We ran PET-MAD-S 1.6 (machine-learned potential) on Au₂In₆Sn (No. 164) (P3̄m1 atomic arrangement with 17% mixed pairs) and found that its V/N is 25.7 Å3/atom.
We ran PBE+D3 on MgAg₂In (No. 225) (-4.5% [111] uniaxial strain, lateral dimensions fixed) (remark: doubtful) and found that its strain energy E_s is 17.94 meV per atom.
We ran GGA-PBE on Li₈VO₆ (No. 148) ((0001) in-plane biaxial strain of +2.25%, no out-of-plane cell relaxation) and found that its magnetic moment is 0.07 μ_B/atom.
When CdSc₂O₄ (No. 227) (fixed CdGa₂O₄ cell) is calculated with MACE-MPA-0 (machine-learned potential), the lowest Γ-point phonon frequency excluding acoustic modes (imaginary reported as negative) is 92.69 cm^-1.
We ran PET-OMat-S (machine-learned potential) on Cu (No. 225) and found that its bulk modulus B is 145 GPa. When it is measured, the bulk modulus is 140 GPa (cold-drawn).
When wurtzite CdO (No. 186) (+2% (0001) biaxial strain) is calculated with GGA-PBEsol, the strain energy E_s is 2.618 meV per atom and the average in-plane stress (σ_xx + σ_yy)/2 (tensile > 0) is 0.889 GPa.
When Hf₂GeSiO₈ (No. 65) is calculated with HSE06@PBE, the theoretical smallest direct gap is 3.306 eV.
We ran mBJ on CdSnO3 (Cm) (remark: doubtful) and found that its m_h* (harmonic average over directions) is 3.972 m_e.